PBEsol+DMFT run on inverse Heusler CoFe2Ge, -2% isotropic strain within the (110) plane finished: largest screened d-shell local moment in the paramagnetic phase = 2.416 Bohr magnetons, largest unscreened (instantaneous) d-shell local moment = 2.652 Bohr magnetons
PBEsol+DMFT run on intermetallic FePtPdMn (I-4m2, #119) (remark: not the ground state) finished: largest screened d-shell local moment in the paramagnetic phase = 3.794 Bohr magnetons, largest unscreened (instantaneous) d-shell local moment = 3.917 Bohr magnetons
PBEsol+DMFT run on intermetallic Sc4CoCu2Ga (R-3m, #166), +1.2% isotropic strain within the (10-10) plane finished: largest screened d-shell local moment in the paramagnetic phase = 0.140 Bohr magnetons, largest unscreened (instantaneous) d-shell local moment = 1.437 Bohr magnetons, quasiparticle mass enhancement = 1.052
PBEsol+DMFT run on vanadium palladium silicide (VPd5Si) (P4/mmm, #123) finished: largest screened d-shell local moment in the paramagnetic phase = 2.053 Bohr magnetons, largest unscreened (instantaneous) d-shell local moment = 2.586 Bohr magnetons
PBEsol+DMFT run on Ba2Fe2OSe2Cl2 (I4/mmm) finished: largest screened d-shell local moment in the paramagnetic phase = 3.851 Bohr magnetons, largest unscreened (instantaneous) d-shell local moment = 3.873 Bohr magnetons
PBEsol+DMFT run on intermetallic CoSn2 (I4/mcm, #140) finished: largest screened d-shell local moment in the paramagnetic phase = 0.187 Bohr magnetons, largest unscreened (instantaneous) d-shell local moment = 1.394 Bohr magnetons, quasiparticle mass enhancement = 1.361
PBEsol+DMFT run on ordered Hf2NiAs0.75P0.25 (Cm, #8), -0.75% isotropic strain within the (001) plane finished: largest screened d-shell local moment in the paramagnetic phase = 0.057 Bohr magnetons, largest unscreened (instantaneous) d-shell local moment = 1.053 Bohr magnetons, quasiparticle mass enhancement = 1.078
PBEsol+DMFT run on intermetallic Sc3Rh2Pt (P4/mmm, #123), -3% isotropic strain within the (001) plane finished: largest screened d-shell local moment in the paramagnetic phase = 0.000 Bohr magnetons, largest unscreened (instantaneous) d-shell local moment = 1.171 Bohr magnetons, quasiparticle mass enhancement = 1.027